Computed values

- Sr₃P₂ (P3̄m1): DFT (PBEsol) formation energy -1.06 eV/atom [measured: Sr3P2 (phase not stated): formation enthalpy -152 kcal/mol (298 K)]
- Ge2BiInSe5 (Cm): DFT (PBEsol) formation energy -0.30 eV/atom
- TaVO5 (P-1): BEEF-vdW formation energy -2.53 eV/atom
- MgCdZnTe₃ (P1): MACE-MPA-0+D3(BJ) (machine-learned potential) formation energy -0.51 eV/atom
- ZrSe₅ (Cmcm): rVV10 formation energy -0.65 eV/atom
- CGe₂Si₅ (P3m1): SCAN (remark: doubtful: it includes the strain energy of another functional's geometry) formation energy 0.32 eV/atom
- Cs4PdPtH4 (Cmmm): r2SCAN+SOC formation energy -0.34 eV/atom
- Ca2AuAl7 (P4mm): DFT (LDA) formation energy -0.40 eV/atom
- BaPd₂Sb (R3̄m): DFT (r2SCAN) formation energy -0.83 eV/atom
- Zr5Nb3 (P4/mmm): r2SCAN+D3(BJ)-ATM formation energy 0.13 eV/atom
- Y₂SeS₂ (C2/c): DFT (r2SCAN) formation energy -2.35 eV/atom
- HfMoZn₄ (F4̄3m): hybrid DFT (HSE06) (remark: doubtful: it includes the strain energy of another functional's geometry) formation energy -0.12 eV/atom